First-principles data

1. Sc$_{2}$Zr$_{4}$Sn$_{3}$C$_{3}$ in #15: r²SCAN band centre from the Fermi level (filled shells, Sn 5p) -2.75 eV, electrons per atom (filled shells, C 2p) 3.3, band centre from the Fermi level (filled shells, C 2p) -3.00 eV
2. Zr$_{2}$AlSb$_{3}$ in #115: r²SCAN band centre from the Fermi level (filled shells, Sb 5p) -2.85 eV
3. Y$_{4}$PTe$_{3}$ in #65: r2SCAN+rVV10 band centre from the Fermi level (filled shells, Te 5p) -4.27 eV
4. La4Bi2AsS in Imma: r2SCAN+rVV10 band centre from the Fermi level (filled shells, S 3p) -4.34 eV
5. Ba$_{4}$In$_{6}$Bi$_{7}$ in #229: r2SCAN+rVV10 band centre from the Fermi level (filled shells, Bi 6s) -10.89 eV, electrons per atom (filled shells, Bi 6p) 3.5, band centre from the Fermi level (filled shells, Bi 6p) -2.72 eV
6. PdSn4Se3 in Pm: r2SCAN+rVV10 band centre from the Fermi level (filled shells, Se 4p) -3.35 eV
7. Eu$_{3}$Cu$_{2}$Zn$_{2}$P$_{4}$ in #164: r²SCAN band centre from the Fermi level (filled shells, Zn 3d) -8.11 eV, electrons per atom (filled shells, P 3p) 4.2, band centre from the Fermi level (filled shells, P 3p) -3.53 eV
8. La$_{4}$GeBiTe$_{2}$ in #10: r2SCAN+rVV10 band centre from the Fermi level (filled shells, Te 5s) -11.87 eV, electrons per atom (filled shells, Te 5p) 4.5, band centre from the Fermi level (filled shells, Te 5p) -3.64 eV
9. Ga$_{2}$BiAs in #115: r2SCAN+rVV10 band centre from the Fermi level (filled shells, Bi 6p) -2.94 eV, electrons per atom (filled shells, As 4s) 1.5, band centre from the Fermi level (filled shells, As 4s) -11.56 eV, electrons per atom (filled shells, As 4p) 3.6, band centre from the Fermi level (filled shells, As 4p) -3.68 eV
10. Na$_{2}$PaTiS$_{4}$ in #10: r²SCAN band centre from the Fermi level (filled shells, S 3p) -4.15 eV
11. SnTe2 in P63mc: r2SCAN+rVV10 band centre from the Fermi level (filled shells, Te 5p) -2.32 eV
12. GaCr$_{2}$Ti$_{2}$S$_{8}$ in #44: r²SCAN band centre from the Fermi level (filled shells, Ti 3d) -3.12 eV, electrons per atom (filled shells, S 3p) 4.6, band centre from the Fermi level (filled shells, S 3p) -3.63 eV